Computed values

gaseous Ga(dmae)3, dmae: 2-dimethylaminoethoxo by PBE0-D3(BJ) => shortest Ga-O bond length (center to ligand) 1.828 angstrom, upper end of the range of central Ga to ligand O distances 1.850 angstrom, shortest Ga-N bond length (center to ligand) 2.165 angstrom, upper end of the range of central Ga to ligand N distances 4.161 angstrom, q<sub>IAO</sub> of the central Ga 1.06 e, Bader charge of the central Ga atom 1.91 e
Nb ad-cluster of 5 atoms on Cu(111), minimum-energy configuration found, non-reacted with the surface by RPBE (remark: the same calculation in r2SCAN+rVV10 missed its lab check) => average adatom–adatom binding energy per atom of the cluster, isolated-adatom reference (positive = attractive) 1.94 eV, binding energy of one atom to the rest of the adsorbed cluster, relative to an isolated adatom (positive if bound) 2.12 eV, formation energy per atom with respect to bulk metal 1.49 eV, E<sub>b</sub> = (E<sub>slab</sub> + n E<sub>atom</sub> − E<sub>cluster</sub>/slab)/n 4.90 eV, binding energy relative to separate adsorbed clusters of 3 and 2 atoms (positive if bound) 2.01 eV
aqueous cleavage of the In-O bond of [In(OH)3-OSi(OH)3]⁻ (a cluster model of a silicate of In) by H2O2 (keeping its O-O bond), explicit solvation by 3 further H2O, 1 mol dm⁻³ etchant, mechanism in which the metal first coordinates the new ligand by LC-ωPBE-D3(BJ)/SMD//B3LYP-D4 (remark: this method missed its lab check; includes the metal's uptake of water; the metal may hold too few waters; forms with a further bridge, which can be much lower, were left out) => ΔG of the reactant complex vs. separated reactants (25 °C) -2.9 kJ/mol, G<sub>rel</sub> of the 1st TS (forming In–O bond, 25 °C, zero at separated reactants) 4.6 kJ/mol, free-energy difference at 25 °C (first intermediate, with the bond intact and a non-water entering group attached to the metal, minus separated reactants) 4.0 kJ/mol, Gibbs free energy of TS2 (2 H transfers) relative to the separated reactants at 25 °C 33.1 kJ/mol, G<sub>rel</sub> of intermediate 2 after coordination of a new non-water ligand to the metal and before bond cleavage (25 °C, reference: separated reactants) 26.2 kJ/mol, G<sub>rel</sub> of the 3rd TS (In-O bond-breaking step, T = 25 °C, zero at isolated reactants) 32.2 kJ/mol
clean ruthenium (0001) surface, bis(ethylcyclopentadienyl)ruthenium adsorbed on a full inhibitor layer of diethyl sulfide (bound by Et2S → C2H5S* + C2H5*; 2.5 per nm²), 10 Pa gas pressure, 1.57 nm² cell by transition-state theory on rev-vdW-DF2//r²SCAN+rVV10 (remark: not checked against measurements; with estimated vibrations) => base-10 logarithm of the equilibrium fractional coverage of the intact adsorbate at 250 °C, without reactions -8.4
a free-standing (111) film of 8 cation layers cut from monoclinic (P21/c) ZrO2, with 4 H2O taken up on each face per 49 Å² cell by r²SCAN on r²SCAN+rVV10 geometries (remark: not checked against measurements; sensitive to the arrangement of H) => absolute electrostatic potential energy difference between the vacuum regions on either side of the slab 0.00 eV
NiSi in Pmmn, cell chosen so that a < b by LAK (remark: not checked against measurements) => Sharvin conductance per unit area through the (001) plane 0.584 ×10¹⁵ S/m², Sharvin conductance per unit area through the (100) plane 0.497 ×10¹⁵ S/m², Sharvin conductance per unit area through the (010) plane 0.474 ×10¹⁵ S/m², Sharvin conductance per unit area through the (110) plane 0.490 ×10¹⁵ S/m², Sharvin conductance per unit area through the (101) plane 0.559 ×10¹⁵ S/m², Sharvin conductance per unit area through the (011) plane 0.537 ×10¹⁵ S/m²
amorphous mixed oxide of indium, gallium and zinc in the atomic proportions 1:4:1, O atom (bonded to 1 In and 2 Ga; 2.91 Å from the defect) at interstitial H (charge +1; as a hydroxyl; nearest metals Ga at 2.5 Å, In at 2.7 Å, Ga at 2.8 Å, In at 3.1 Å and Ga at 3.2 Å) by LAK on r²SCAN geometries (remark: such values missed their lab check; a learned potential made the glass) => oxygen-17 quadrupolar coupling C_Q 3.54 MHz
reaction WO<sub>2</sub>Cl<sub>2</sub>* + SiH<sub>3</sub>* → WO<sub>2</sub>Cl* + SiH<sub>3</sub>Cl* on the Si-terminated tetragonal WSi<sub>2</sub>(112) surface by harmonic transition-state theory on r²SCAN+rVV10//rev-vdW-DF2 (remark: the same calculation in rev-vdW-DF2 missed its lab check on barriers) => base-10 logarithm of the per-site forward rate constant in s⁻¹ at 200 °C and unit coverages -1.0, base-10 logarithm of the per-site forward rate constant in s⁻¹ at 300 °C and unit coverages 1.3, base-10 logarithm of the per-site forward rate constant in s⁻¹ at 400 °C and unit coverages 2.9, log10 of the site-normalized backward rate constant in s⁻¹ at unit coverages, 300 °C 4.2
Si<sub>3</sub>Ge (space group P-4m2) in which As replaces 1.56% of the Ge atoms (1.9×10²⁰ cm⁻³), atomically ordered alloy, neutral dopants on a regular lattice, r2SCAN cell of the dopant-free crystal, SOC off by DFT-r2SCAN (remark: not checked against measurements; the sampled k-points may miss some valleys) => ε<sub>F</sub> − ε<sub>c</sub> 0.231 eV
Mo(110) with a terrace Cl coverage of 3.6 nm⁻², etch step *MoCl2 + *Cl → MoCl3(g) (the Mo is an adatom, and takes Cl from the terrace), 1.12 nm² slab cell by r²SCAN+rVV10 (remark: not checked against measurements; other bonds change too) => ΔE<sub>rxn</sub> (to adsorbed products) 1.10 eV
α-quartz SiO2 in P3221, interstitial Pt, net spin 1 μB at charge -1 and 0 μB at charge -2, in a metastable form at charge -1 by DFT-r2SCAN (remark: one charge is never the lowest (negative U)) => ΔQ (-1/-2) 5.76 amu^½ Å, largest atomic displacement between the -1 and -2 charge states 0.47 angstrom
a 4-layer stack of H-MoTe2 in AbA BcB AbA BcB stacking, sites lettered from the bottom, anions in capitals, doped by two symmetric gates, carriers at 300 K, atoms held fixed by DFT (LDA) (remark: not checked against measurements) => fractional carrier population of layer 3 from the bottom at a p-type doping of 1×10¹³ cm⁻² 0.28, fractional carrier population of layer 4 from the bottom at a p-type doping of 1×10¹³ cm⁻² 0.22, fractional carrier population of layer 1 from the bottom at a p-type doping of 0.3×10¹³ cm⁻² 0.14, fractional carrier population of layer 2 from the bottom at a p-type doping of 0.3×10¹³ cm⁻² 0.36, fractional carrier population of layer 3 from the bottom at a p-type doping of 0.3×10¹³ cm⁻² 0.30, fractional carrier population of layer 4 from the bottom at a p-type doping of 0.3×10¹³ cm⁻² 0.20
a-Al<sub>2</sub>O<sub>3</sub> (7.2 OH/nm²), reaction [C6H4N3]* + Mo(CO)6 → [C6H4N3]Mo(CO)5* + CO at a full inhibitor layer of benzotriazole (bound by benzotriazole + OH* → C6H4N3* + H2O; 3.6 per nm²), less one molecule per cell,, 10 Pa gas pressure, 1.11 nm² cell by transition-state theory on HSE06-D3(BJ)//r²SCAN+rVV10 (remark: not checked against measurements; an unconfirmed saddle; one patch of a glass that a learned potential made; the slab has a lower form; with estimated vibrations) => activation energy for reaction out of the adsorbed state from the Arrhenius equation at 250 °C 1.45 eV, common logarithm of the forward reaction rate coefficient (per second, from the adsorbed state) at 250 °C -1.6, log10 of the rate constant of the reverse reaction in s⁻¹ at 250 °C 4.0, lg of the reactive collision probability at the surface at 250 °C -12.2
clean (100)-oriented TiN surface, C atom (in C3H7Cl2Si; bonded to 2 H, C and Si) of reacted Si(nPr)Cl3 (split into C3H7Cl2Si (on Ti) and Cl (on Ti)), surface coverage 0.86 nm⁻² by RPBE ΔSCF on r²SCAN+rVV10 geometries (remark: not checked against measurements; other products may be lower; the hole is probably overscreened in this small cell; a charge-transfer final state, so the main line may lie higher) => core-level C 1s binding-energy shift (relative to C bonded to 2 H, C and Si in gaseous Si(nPr)Cl3, after adding the adsorbate-free surface's work function) -3.39 eV
c-BAs, Y atom occupying a B lattice site, charge-neutral defect, Y relaxed from the lattice site to an interstitial-like position next to a vacancy by r²SCAN + T-matrix (remark: not checked against measurements) => phonon-scattering resonance frequency f<sub>res</sub> 2.6 THz
clean C54 TiSi<sub>2</sub>(001) surface, C atom (bonded to 3 H and C) of intact adsorbed EtOH, surface coverage 0.64 nm⁻² by r²SCAN ΔSCF on r²SCAN+rVV10 geometries (remark: not checked against measurements; the thin slab distorts; the surface is metastable, as it has a lower form; the hole is probably overscreened in this small cell) => core-level C 1s binding-energy shift (relative to C bonded to 3 H and C in gaseous EtOH, after adding the adsorbate-free surface's work function) -0.80 eV, final-state (screening) part of the C 1s shift (relative to C bonded to 3 H and C in gaseous EtOH, after adding the adsorbate-free surface's work function) -1.87 eV